Mn₃Co₂Pt₃Ni₄ (P4mm, #99) by PBEsol => c13 160.9 GPa, c33 252.3 GPa, c44 147.2 GPa, max. atomic spin moment m_s 3.244 μB, Poisson's ratio (Voigt–Reuss–Hill average) 0.278
TeAsCl (P3m1, #156) by rVV10 => c13 22.80 GPa, c33 44.46 GPa, c44 19.35 GPa, Poisson's ratio (Voigt–Reuss–Hill average) 0.264
FeCo₄Al₃ (P4/mmm, #123) by r2SCAN => c13 132.6 GPa, c33 295.2 GPa, c44 158.6 GPa, max. atomic spin moment m_s 3.047 μB, Poisson's ratio (Voigt–Reuss–Hill average) 0.225, polycrystalline longitudinal sound velocity 7.312 km s⁻¹
Fe₂Co₂Ni (I4mm, #107) by PBEsol => c13 170.4 GPa, c33 295.3 GPa, c44 127.6 GPa, max. atomic spin moment m_s 2.477 μB, Poisson's ratio (Voigt–Reuss–Hill average) 0.318, polycrystalline longitudinal sound velocity 6.016 km s⁻¹
CrPdAu₂ (P4/mmm, #123) by r2SCAN => c13 136.3 GPa, c33 183.4 GPa, c44 71.15 GPa, max. atomic spin moment m_s 3.892 μB, Poisson's ratio (Voigt–Reuss–Hill average) 0.369, polycrystalline longitudinal sound velocity 3.811 km s⁻¹
Ti₂Co₃Ga (P3̄m1, #164) by PBEsol => c13 123.3 GPa, c33 335.1 GPa, c44 83.60 GPa, max. atomic spin moment m_s 0.844 μB, Poisson's ratio (Voigt–Reuss–Hill average) 0.297, polycrystalline longitudinal sound velocity 6.403 km s⁻¹
La2ZnIn (P4/mmm) by PBEsol => c13 45.34 GPa, c33 63.70 GPa, c44 38.01 GPa, Poisson's ratio (Voigt–Reuss–Hill average) 0.309, polycrystalline longitudinal sound velocity 3.428 km s⁻¹, transverse elastic wave velocity in the polycrystal 1.803 km s⁻¹
FeAu₄ (I4/mmm, #139) by PBEsol => c13 156.9 GPa, c33 200.5 GPa, c44 44.49 GPa, max. atomic spin moment m_s 2.948 μB, Poisson's ratio (Voigt–Reuss–Hill average) 0.402, polycrystalline longitudinal sound velocity 3.558 km s⁻¹
FeCo4Ni4 (I4/mmm) by PBEsol => c13 190.4 GPa, c33 307.5 GPa, c44 162.5 GPa, max. atomic spin moment m_s 2.612 μB, Poisson's ratio (Voigt–Reuss–Hill average) 0.294, polycrystalline longitudinal sound velocity 6.383 km s⁻¹
CoAg₂Al₂ (I4mm, #107) by PBEsol => c13 119.8 GPa, c33 135.5 GPa, c44 68.77 GPa, max. atomic spin moment m_s 0.404 μB, Poisson's ratio (Voigt–Reuss–Hill average) 0.363, polycrystalline longitudinal sound velocity 4.835 km s⁻¹
YHfN₂ (R3̄m, #166) by PBEsol => c13 129.4 GPa, c33 425.3 GPa, c44 179.1 GPa, Poisson's ratio (Voigt–Reuss–Hill average) 0.206, polycrystalline longitudinal sound velocity 6.767 km s⁻¹, transverse elastic wave velocity in the polycrystal 4.116 km s⁻¹
Sc₄InAl₂N₇ (R3̄m, #166) by PBEsol => c13 99.05 GPa, c33 455.4 GPa, c44 127.3 GPa, Poisson's ratio (Voigt–Reuss–Hill average) 0.235
ScHfN (P3m1, #156) by PBEsol => c13 66.96 GPa, c33 252.8 GPa, c44 11.82 GPa, Poisson's ratio (Voigt–Reuss–Hill average) 0.359
MnCo5Ga2 (I4/mmm) by r2SCAN => c13 148.2 GPa, c33 268.3 GPa, c44 128.4 GPa, max. atomic spin moment m_s 3.335 μB, Poisson's ratio (Voigt–Reuss–Hill average) 0.283, polycrystalline longitudinal sound velocity 6.021 km s⁻¹
IrCuZnGa (I4̄m2, #119) by PBEsol => c13 170.7 GPa, c33 238.2 GPa, c44 71.22 GPa, Poisson's ratio (Voigt–Reuss–Hill average) 0.358, polycrystalline longitudinal sound velocity 4.653 km s⁻¹, transverse elastic wave velocity in the polycrystal 2.188 km s⁻¹
CsNaPo (P4/nmm, #129) by LDA => c13 14.08 GPa, c33 25.22 GPa, c44 5.28 GPa, Poisson's ratio (Voigt–Reuss–Hill average) 0.315, polycrystalline longitudinal sound velocity 2.328 km s⁻¹, transverse elastic wave velocity in the polycrystal 1.211 km s⁻¹
Zr₂TiGa₂ (P4/mbm, #127) by PBEsol => c13 90.58 GPa, c33 173.6 GPa, c44 106.7 GPa, max. atomic spin moment m_s 0.591 μB, Poisson's ratio (Voigt–Reuss–Hill average) 0.239, polycrystalline longitudinal sound velocity 5.834 km s⁻¹
AuCu₂Zn (I4/mmm, #139) by PBEsol => c13 141.4 GPa, c33 181.8 GPa, c44 58.16 GPa, Poisson's ratio (Voigt–Reuss–Hill average) 0.386, polycrystalline longitudinal sound velocity 4.125 km s⁻¹, transverse elastic wave velocity in the polycrystal 1.777 km s⁻¹
CaMg₅P₄ (P3̄m1, #164) by PBEsol => c13 31.60 GPa, c33 100.9 GPa, c44 38.74 GPa, Poisson's ratio (Voigt–Reuss–Hill average) 0.259, polycrystalline longitudinal sound velocity 6.815 km s⁻¹, transverse elastic wave velocity in the polycrystal 3.889 km s⁻¹
FeRhNi₂ (P4/mmm, #123) by PBEsol => c13 178.5 GPa, c33 330.3 GPa, c44 153.8 GPa, max. atomic spin moment m_s 2.910 μB, Poisson's ratio (Voigt–Reuss–Hill average) 0.294
KRhSe₂ (P3̄m1, #164) by PBEsol => c13 33.71 GPa, c33 85.04 GPa, c44 27.17 GPa, Poisson's ratio (Voigt–Reuss–Hill average) 0.276, polycrystalline longitudinal sound velocity 4.253 km s⁻¹, transverse elastic wave velocity in the polycrystal 2.367 km s⁻¹
FeIr₈ (I4/mmm, #139) by PBEsol => c13 237.0 GPa, c33 589.3 GPa, c44 268.4 GPa, max. atomic spin moment m_s 2.059 μB, Poisson's ratio (Voigt–Reuss–Hill average) 0.236, polycrystalline longitudinal sound velocity 5.542 km s⁻¹
ordered GaTe₀.₅S₀.₅ (P6₃mc, #186) by rVV10 => c13 12.69 GPa, c33 39.84 GPa, c44 7.36 GPa, Poisson's ratio (Voigt–Reuss–Hill average) 0.282
Ta2MoMn (P4/mmm) by PBEsol => c13 156.1 GPa, c33 435.1 GPa, c44 72.69 GPa, Poisson's ratio (Voigt–Reuss–Hill average) 0.333, polycrystalline longitudinal sound velocity 5.149 km s⁻¹, transverse elastic wave velocity in the polycrystal 2.576 km s⁻¹
KAcCl4 (P4/mmm) by HISS => c13 12.88 GPa, c33 37.16 GPa, c44 8.98 GPa, Poisson's ratio (Voigt–Reuss–Hill average) 0.288
NbPtGe (P-6m2) by PBEsol => c13 145.9 GPa, c33 264.5 GPa, c44 84.46 GPa, Poisson's ratio (Voigt–Reuss–Hill average) 0.355, polycrystalline longitudinal sound velocity 4.891 km s⁻¹, transverse elastic wave velocity in the polycrystal 2.322 km s⁻¹
Na₂TaBiO₆ (R3, #146) by PBEsol => c13 92.18 GPa, c33 186.7 GPa, c44 64.73 GPa, Poisson's ratio (Voigt–Reuss–Hill average) 0.278
ordered CsYS₁.₅Te₀.₅ (P3m1, #156) by PBEsol => c13 24.07 GPa, c33 80.63 GPa, c44 23.78 GPa, Poisson's ratio (Voigt–Reuss–Hill average) 0.254, polycrystalline longitudinal sound velocity 3.981 km s⁻¹, transverse elastic wave velocity in the polycrystal 2.286 km s⁻¹
BaTa2As2O11 (R-3m) by PBEsol => c13 38.55 GPa, c33 96.92 GPa, c44 45.38 GPa, Poisson's ratio (Voigt–Reuss–Hill average) 0.253
Ti₂TaFe (P4/mmm, #123) by PBEsol => c13 139.2 GPa, c33 222.8 GPa, c44 78.15 GPa, Poisson's ratio (Voigt–Reuss–Hill average) 0.335, polycrystalline longitudinal sound velocity 5.334 km s⁻¹, transverse elastic wave velocity in the polycrystal 2.658 km s⁻¹
PdPtGe (I4̄m2, #119) by PBEsol => c13 160.8 GPa, c33 198.7 GPa, c44 54.65 GPa, Poisson's ratio (Voigt–Reuss–Hill average) 0.386, polycrystalline longitudinal sound velocity 4.355 km s⁻¹, transverse elastic wave velocity in the polycrystal 1.875 km s⁻¹
Hf2PdCu (P4/mmm) by PBEsol => c13 136.6 GPa, c33 184.3 GPa, c44 50.79 GPa, Poisson's ratio (Voigt–Reuss–Hill average) 0.385, polycrystalline longitudinal sound velocity 4.006 km s⁻¹, transverse elastic wave velocity in the polycrystal 1.735 km s⁻¹